{"formula": "O loss from cyclo[C(O)CHCH2CHCHCHCHCH]* to the surface, giving cyclo[CCHCH2CHCHCHCHCH]* + O*, on Rh(100)", "xc": "r²SCAN+rVV10//rev-vdW-DF2", "remark": "not checked against measurements", "ΔEr (each adsorbed species calculated separately) [eV]": 0.40}
{"formula": "dissociation of adsorbed CH3CH2OH into adsorbed CH2CH2OH and H on PF3-precovered Ru(0001) (2.9 PF3 per nm²)", "case": "supercell area of 1.02 nm²", "xc": "rev-vdW-DF2", "remark": "not checked against measurements", "ΔEr (each adsorbed species calculated separately) [eV]": -0.18}
{"formula": "amorphous mixed oxide of indium, gallium and zinc in the atomic proportions 3:1:2", "case": "O atom (bonded to 2 In and 1 Zn; 2.72 Å from the defect) at an O vacancy holding two H (charge 0; as two H on metals; the missing O was bonded to 2 In, 1 Ga and 1 Zn; nearest metals In at 2.0 Å, In at 2.2 Å, Ga at 2.3 Å, Zn at 2.8 Å and Ga at 3.3 Å)", "xc": "LAK on r²SCAN geometries", "remark": "such values missed their lab check; a learned potential made the glass; includes a lasting rearrangement of the glass", "NQCC C_Q for ¹⁷O [MHz]": 4.28}
{"formula": "Si-H oxidation at an edge Si(OH)-H site of an H-terminated Si₁₀ cluster model of Si(100), by aqueous H2O2/HCl", "case": "3 extra explicit H2O, preassociated etchant at 1 mol/L, multistep oxidation", "xc": "PBE0-D3(BJ)/SMD//B3LYP-D4", "remark": "this method missed its lab check; the change with temperature is unreliable", "log10 of the per-bond transition state theory rate in s⁻¹ at 80 °C with 1 M preformed etchant complex": -3.6}
{"formula": "amorphous InGaZnO4 with an amorphous Al2O3 overlayer", "case": "Ga atom (bonded to 3 O at 1.80 to 1.82 Å and 1 S at 2.25 Å; bonded to the added S; 1.0 Å into the amorphous InGaZnO4 from the interface) at an O vacancy with added S (charge 0; 1.6 Å into the amorphous InGaZnO4 from the interface) in a stack", "xc": "PBEsol ΔSCF on HSE06 geometries", "remark": "atoms' shifts narrowly missed their lab check; one small model of the interface", "ΔBE(Ga 2p) vs. the interior mean of defect-free amorphous InGaZnO4 [eV]": -0.28, "Ga 2p binding energy shift due to initial-state effects, relative to the line averaged over the interior of the amorphous InGaZnO4 before the defect is introduced [eV]": -0.17, "ΔBE(Ga 2p), final-state component, w.r.t. avg. BE inside defect-free a-InGaZnO4 [eV]": -0.11}
{"formula": "an α-In2Se3-type monolayer of In2Se2Te (Se-In-Te-In-Se from the bottom)", "case": "uniform polarization reversal at fixed lattice, starting with the fourfold metal below and sixfold above, s is the path length over all atoms", "xc": "r²SCAN+rVV10", "remark": "not checked against measurements", "z of the middle anion minus the mean metal z at s = 0.29 Å [Å]": 0.41, "z of the middle anion minus the mean metal z at s = 0.57 Å [Å]": 0.39, "z of the middle anion minus the mean metal z at s = 0.87 Å [Å]": 0.35, "z of the middle anion minus the mean metal z at s = 1.12 Å [Å]": 0.32, "z of the middle anion minus the mean metal z at s = 1.46 Å [Å]": 0.25, "z of the middle anion minus the mean metal z at s = 1.76 Å [Å]": 0.19}
{"formula": "ferroelectric orthorhombic hafnium dioxide", "case": "defect pair of Sc substituting for Hf and Si substituting for Hf (ScHf–SiHf), charge-state-specific ground-state geometry", "xc": "DFT-HSE06", "remark": "the pair may not be bound; not checked against measurements", "charge-state transition level (2−/3−) referenced to the VBM [eV]": 5.27, "linear pressure coefficient of ε(-2/-3) − E_VBM [meV/GPa]": 36, "pressure dependence of the (-2/-3) level depth below EC, d(EC − ET)/dP [meV/GPa]": -27}
{"formula": "alpha-cristobalite SiO2 (101) surface carrying 4.9 × 10¹⁴ single silanols/cm²", "case": "band of the Si-O stretch of OH bonded to Si (mixed with the motion of the slab's own bonds; one mode per cell) at the reacting site before the step O-HfCl3* + MeOH → O-HfCl2(OMe)* + HCl (earlier: HfCl4 binds at O-H and loses Cl as HCl), 1.6 nm² surface cell", "xc": "DFT-PBEsol", "⟨d⟩ of the stretching bonds [Å]": 1.628}